crystal	space group	case	method	electron affinity χ [eV]
tetragonal ordered Cd₀.₇₅Zn₀.₂₅Te(102) surface	I4̄2m	outermost layer Te, subsurface Cd₃ZnTe₂, from the bulk band edges	HSE06	4.0